Computed values

Q: What does HSE06 (partly with r2SCAN force constants) + T-matrix and Boltzmann transport give for a sodium substitutional on silicon (NaSi) in 4H-SiC (space group P6$_3$mc) (4H polytype, quasi-cubic (k) Si site, neutral, 3 unpaired electrons, 1e20 defects/cm³) (remark: the same calculation in r2SCAN missed its lab check; leaves out scattering by the defect's spin or reorientation; the change in the bonds probably reaches beyond the atoms calculated; from a small supercell, whose images affect the defect strongly)?
A: The mean phonon-defect scattering rate (2 THz) is 0.78 ns⁻¹, the mean phonon-defect scattering rate (3 THz) is 5.2 ns⁻¹, the mean phonon-defect scattering rate (4 THz) is 35 ns⁻¹, the mean phonon-defect scattering rate (6 THz) is 190 ns⁻¹, the mean phonon-defect scattering rate (8 THz) is 120 ns⁻¹ and the mean phonon-defect scattering rate (12 THz) is 110 ns⁻¹.

Task: estimate the PBEsol (partly with r2SCAN force constants) + T-matrix and Boltzmann transport result for Y on Ga's site in alpha-Ga2O3 (space group R-3c) (neutral, 1e20 defects/cm³) (remark: the same calculation in r2SCAN missed its lab check).
Answer: mean phonon-defect scattering rate (1.5 THz) 1.1 ns⁻¹, mean phonon-defect scattering rate (2 THz) 4.6 ns⁻¹, mean phonon-defect scattering rate (3 THz) 78 ns⁻¹, mean phonon-defect scattering rate (4 THz) 69 ns⁻¹, mean phonon-defect scattering rate (6 THz) 35 ns⁻¹ and mean phonon-defect scattering rate (8 THz) 91 ns⁻¹

Q: What does HSE06 (partly with r2SCAN force constants) + T-matrix and Boltzmann transport give for a zinc interstitial defect (Zn$_\text{i}$) in C (space group Fd-3m) (charge +2, no free-carrier scattering, 1e20 defects/cm³) (remark: the same calculation in r2SCAN missed its lab check on dopants that give free carriers; from a small supercell, whose images affect the defect strongly)?
A: The mean phonon-defect scattering rate (4 THz) is 57 ns⁻¹, the mean phonon-defect scattering rate (6 THz) is 320 ns⁻¹, the mean phonon-defect scattering rate (8 THz) is 77 ns⁻¹, the mean phonon-defect scattering rate (12 THz) is 140 ns⁻¹, the mean phonon-defect scattering rate (16 THz) is 280 ns⁻¹ and the mean phonon-defect scattering rate (24 THz) is 210 ns⁻¹.